amorphous InGaZnO4 of low density (4.75 g/cm³), Zn atom (bonded to 3 O at 1.86 to 1.96 Å), defect-free, quenched sample 4 by r2SCAN (remark: such values missed their lab check; a learned potential made the glass) → quadrupole coupling C_Q of ⁶⁷Zn 49.5 MHz, field-gradient asymmetry η 0.45
clean Ru(0001) surface, inhibitor layer of benzenethiol (bound by PhSH → C6H5* + S* + ½ H2), simulation cell cross-section 1.57 nm² by rev-vdW-DF2//r2SCAN+rVV10 (remark: r2SCAN+rVV10 missed its lab check on layers' densities and losses; the first product reacted further; this form may be reached only by further steps) → reaction energy per added molecule (from 0 to 0.6 per nm²) -4.74 eV, reaction energy per added molecule (from 0.6 to 1.3 per nm²) -4.33 eV, reaction energy per added molecule (from 1.3 to 1.9 per nm²) -4.14 eV, reaction energy per added molecule (from 1.9 to 2.5 per nm²) -2.00 eV
diamond cubic Si (space group Fd-3m), C on Si's site next to Sb on Si's site, charge -1, Cs but nearly C3v symmetry, local vibrational mode: the highest of 2 by HSE06 at r2SCAN's lattice → harmonic wavenumber (64-site cell, one k-point) 804 cm-1
amorphous SiO2 with 4.1 OH per nm², reaction Mo(CO)6 → Mo(CO)5* + CO at a full inhibitor layer of benzotriazole (bound by benzotriazole + OH* → C6H4N3* + H2O; 2.1 per nm²), less one molecule per cell,, 1.45 nm² cell, gas at 10 Pa by transition-state theory on ωB97M-V//r2SCAN+rVV10 (remark: not checked against measurements; one patch of a glass that a learned potential made; the reference layer relaxed to a lower form; the slab has a lower form; with estimated vibrations) → log10 of the net rate per site in s⁻¹, ignoring competing reactions (150 °C) -8.0, log10 of the net rate per site in s⁻¹, ignoring competing reactions (250 °C) -6.4, log10 of the net rate per site in s⁻¹, ignoring competing reactions (350 °C) -5.3
AlMe3 adsorbed on TiN(111), with a full layer of O in the places of the next N, and H on one O in three, coverage 1.08 per nm², intact by rev-vdW-DF2 (remark: not checked against measurements; an idealized termination) → adsorption energy (against half a free Al2Me6 molecule) -1.02 eV
amorphous indium gallium zinc oxide with an atomic ratio of In:Ga:Zn = 5:1:6, O atom (of those within 4 Å) whose 1s level changes most at an O vacancy (charge 0) by r2SCAN with a full core hole (remark: such values missed their lab check; a learned potential made the glass; some sites may ionize in a larger cell; some sites include a lasting rearrangement of the glass) → centroid of the O K-edge absorption (over 528 to 548 eV, with 1 eV broadening, calibrated to ZnO's measured peak, highest of 15 sites) 538.81 eV, scatter (1σ) of the centroid of the O K-edge absorption (over 15 sites) 0.23 eV, shift of the onset of the O K-edge absorption (relative to the same atom without the defect, mean over 15 sites) -0.14 eV, shift of the onset of the O K-edge absorption (relative to the same atom without the defect, lowest of 15 sites) -0.50 eV, shift of the onset of the O K-edge absorption (relative to the same atom without the defect, highest of 15 sites) 0.51 eV, scatter (1σ) of the shift of the onset of the O K-edge absorption (over 15 sites) 0.32 eV
AlN(0001) with a mixed 3:1 NH2:NH3 termination, one group on every top Al atom, reaction N-H* + MoOF4 → N-MoF4(OH)*, simulation cell cross-section 1.00 nm² by rev-vdW-DF2//r2SCAN+rVV10 (remark: r2SCAN+rVV10 missed its lab check on barriers; a lower path may exist; includes a surface proton's move; other bonds change too; the polar slab has an unscreened field) → activation barrier (from the adsorbed state) 0.74 eV
clean Cu(111) surface, bis(ethylcyclopentadienyl)ruthenium adsorbed on a full inhibitor layer of ethanol (bound by EtOH → C2H5O* + ½ H2; 4.7 per nm²), in-plane cell area 1.48 nm², pressure of the gas 10 Pa by transition-state theory on rev-vdW-DF2//r2SCAN+rVV10 (remark: not checked against measurements; with estimated vibrations) → log10 of the equilibrium fractional coverage by the intact molecule, ignoring reactions (250 °C) -10.3
a free-standing (100) film of 8 cation layers cut from tetragonal (P42/nmc) Hf0.5Zr0.5O2, indexed on a 3.6 × 3.6 × 5.2 Å cell, Hf and Zr in alternate planes, with 3 × (O replaced by NH) on each face per 37 Å² cell by r2SCAN+rVV10 (remark: not checked against measurements; it may have no barrier to the lower form; only metastable) → mean cation Bader charge in cation layer 1 (counted from the surface, mean of both faces) 2.52 e, mean cation Bader charge in cation layer 2 (counted from the surface, mean of both faces) 2.61 e, mean cation Bader charge in cation layer 3 (counted from the surface, mean of both faces) 2.66 e, mean cation Bader charge in cation layer 4 (counted from the surface, mean of both faces) 2.68 e
Si0.5Ge0.5(100)-2×1 with one H saturating the dangling bond of each dimer atom, etch step (*Si)SiF3 + HF(g) + H2O(g) → *SiH + H2O(g) + SiF4(g) (HF breaking the last Si-Si back bond, with H2O as the proton's relay; once the site has reacted with 2 HF), on the Si atom starting with three Si–F bonds (1.58, 1.59, 1.59 Å) and one Si–Si bond (2.33 Å), rupture of the 2.33 Å bond, 1.22 nm² per cell by HSE06-D3(BJ)//r2SCAN+rVV10 (remark: its k-points omit Γ, so the gap may be too wide; may include the relief of strain in an etched pit; one random arrangement of the alloy) → calculated gap of the thin slab with its surface states (after the step, with any gaseous product gone) 2.23 eV, highest occupied level of the slab (after the step, with any gaseous product gone, relative to vacuum) -5.30 eV, lowest unoccupied level of the slab (after the step, with any gaseous product gone, relative to vacuum) -3.07 eV
monoclinic HfO2 (space group P21/c), C on O's site next to Sr on Hf's site, charge +4, at a 3-fold site of O, C1 symmetry, local vibrational mode: the 4th highest of 4 by r2SCAN (remark: its lab check passed, but had no case like this; may lie within the host's longitudinal optical band) → isotope shift of the harmonic wavenumber (¹³C in place of ¹²C at the defect's C) -21.6 cm-1
gas-phase reaction VF → V + F by a collision-limit estimate on r2SCAN-D4//PBE0-D3(BJ) (remark: not checked against measurements; a ground state's spin is unsure) → log10 of an upper bound on the high-pressure rate constant in s⁻¹ (200 °C) -51.5, log10 of an upper bound on the high-pressure rate constant in s⁻¹ (300 °C) -39.9, log10 of an upper bound on the high-pressure rate constant in s⁻¹ (400 °C) -31.7